First-principles data

We ran B3LYP-D4/C-PCM on the attack of H3PO4(aq) that breaks the Si–N bond of SiF3-NH2 (a cluster representing silicon nitride) (explicit solvation by 3 further H2O, 1 mol dm⁻³ etchant, by an associative mechanism) (remark: this method missed its lab check; another path, with a much lower barrier, may be taken instead; ωB97M-V's Si-N barriers are far below those from measured etch rates) and found that its Gibbs energy rise at 25 °C (between the two points that set ωB97M-V's barrier) is 70.7 kJ/mol.
We ran r2SCAN on the 12 O atoms (those within 4 Å of the defect) at an O vacancy holding one H (charge -1; as H on metal; the missing O was bonded to 3 In and 1 Ga; nearest metals In at 1.8 Å, In at 2.4 Å, Ga at 2.6 Å, In at 3.5 Å and In at 3.6 Å) in a-InGaZnO (In:Ga:Zn = 2:1:1) (remark: not checked against measurements; a learned potential made the glass; it may ionize in a larger cell; metals trap two of the electrons, and in HSE06 such forms are almost never as stable as charge +1; includes a lasting rearrangement of the glass; without the cell's charged background, about 0.2 eV higher per unit of positive charge) and found that its mean initial-state O 1s binding-energy shift (relative to the same atoms without the defect) is -0.24 eV.
We ran r²SCAN+rVV10 on the etch step *RuO3 + *F → RuO3F(g) (the Ru is an adatom, and takes F from the terrace) on F-covered Ru(0001) (1.0 F atoms per nm² on the terrace) (1.01 nm² surface cell) (remark: not checked against measurements; a structure isn't fully relaxed) and found that its reaction energy (to the adsorbed product in its lowest form found) is 0.33 eV.
When the reaction MoCl5 → MoCl5* (between the inhibitors) at a full inhibitor layer of acetic acid (bound by AcOH → C2H3O2* + ½ H2; 6.7 per nm²), less one molecule per cell, on bare copper(111) (1.48 nm² supercell, gas pressure 10 Pa) is calculated with transition-state theory on rev-vdW-DF2//r²SCAN+rVV10 (remark: not checked against measurements; from a constrained structure, not a true saddle; the adsorbed precursor is ionized, so this holds only at about one per cell; the inhibitors move aside, over an unknown barrier; the top may be a constrained point on the way into the layer; with estimated vibrations), the log10 of the rate constant of the reaction from the adsorbed state in s⁻¹ (400 °C) is 7.0.
We ran HISS on an interstitial O2 in amorphous InGaZnO_x (In:Ga:Zn = 1:1:2) (n-type limit with E_F at the CBM, vs. O2 gas) (remark: a learned potential made the glass; not checked against measurements, and a related check on crystals missed; without dispersion) and found that its standard deviation over sites beside voids of the formation energy (charge 0) is 0.46 eV, its standard deviation over sites beside voids of the formation energy (charge -1) is 0.51 eV and its standard deviation over sites beside voids of the formation energy (charge -2) is 0.68 eV.
We ran HSE06-D3(BJ)//r²SCAN+rVV10 on the etch step CH3F(g) → CH3 (on 1 N) + F (on 1 Ga) (CH3F breaking its C-F bond) on bare (10-10)-oriented GaN substrate (0.99 nm² surface cell) (remark: not checked against measurements) and found that its activation barrier (from the adsorbed state) is 1.46 eV, its transition-state energy (relative to the separated reactants) is 0.88 eV and its reverse barrier is 3.77 eV.
When an O vacancy near the interface of monoclinic-phase HfO2(001) on an amorphous SiO2 layer (interface 2, 3.5 Å deep in monoclinic HfO2, 3 bonds to Hf) is calculated with r2SCAN (remark: one site in one model; a nearby site is lower; a lower state of another sort isn't counted; the same calculation in HSE06 missed its lab check), the effective correlation energy U (charge 0) is 1.19 eV.
When RuCp2 adsorbed on fluorinated rutile SnO2(110), with 4.7 terminal F and 4.7 bridging F per nm² (coverage 0.78 per nm², intact) is calculated with r²SCAN+rVV10 (remark: the gap nearly closes, so it's sensitive to the cell and method), the shortest nonbonded distance from adsorbate H to surface F is 2.52 Å and the largest change in Ru-C bond length on adsorption is 0.044 Å.